Within PBEsol, Si(111) terminated with 2/3 ML CH3 and 1/3 ML SiH3 under −2.5% strain is found to have an E_grafting of 0.286 eV per site.
Within PBE, LiBa2Pt2 (space group Immm) is found to have a net spin moment of 0.0 μ_B/atom.
Within r²SCAN with independent particles and HSE06's gap, at long wavelengths, orthorhombic MgLi2GeO4 (space group Pmn2_1) (gap: HSE06, wavelength: 589, thickness: 500) is found to have an index of refraction n(λ → ∞) at the independent-particle level of 1.65 and a long-wavelength birefringence in the independent-particle approximation of 0.006.
The (112) surface of YFeRhSi2 (space group I-4m2) (no spin) was studied in r²SCAN+rVV10, where its work function equals 4.5 eV.
cubic TaIrBa2O6(110) (space group Fm-3m) was studied in r2SCAN, where its surface formation energy equals 1.7 J/m².
Within r²SCAN+rVV10, trigonal CuYCaI6(10-12) (space group P312) (remark: perhaps lowered by a distortion) is found to have a surface formation energy of 0.2 J/m².
tetragonal ZnPbLi2O4 (space group I-4) was studied in r²SCAN+rVV10, where its decomposition energy (negative if stable) equals 43 meV/atom.
Within VASP (PBE), TiC on 2.1 nm HfO2 and 0.7 nm SiO2, oxygen plane with 3 vacant, contact plane with 4 vacant, second plane with 1 N is found to have a threshold voltage of 0.918 V, a base-10 logarithm of the gate leakage current density of -11.4 A/cm², a channel charge Q_ch/q of 0.000159 10¹²/cm² and a metal gate EWF of 5.13 eV.
3R-CuYO2 (gap: HSE06, wavelength: 589, thickness: 500) was studied in r²SCAN with independent particles and HSE06's gap, at 589 nm, where its real part of the refractive index at 589 nm (provided the direct gap exceeds the photon energy) equals 2.13 and its birefringence Δn at 589 nm for a photon energy below the direct gap equals 0.182.
Within r2SCAN, a H_{i} center in trigonal Al20Mg2Ca (space group P3m1) is found to have a single-atom hydrogen binding energy in the host of -0.19 eV, a volume change on inserting one H atom of 3.0 Å^3 and a change in the cell's net magnetic moment due to a single hydrogen interstitial of 0.00 Bohr magnetons.
Within r2SCAN, a H_{i} center in cubic AlIr6Rh (space group Fm-3m) is found to have a single-atom hydrogen binding energy in the host of -0.74 eV, a volume change on inserting one H atom of 2.7 Å^3 and a change in the cell's net magnetic moment due to a single hydrogen interstitial of 0.00 Bohr magnetons.
orthorhombic UHgO4(010) (space group Cmmm) was studied in r²SCAN+rVV10, where its VBM depth below vacuum equals 7.5 eV.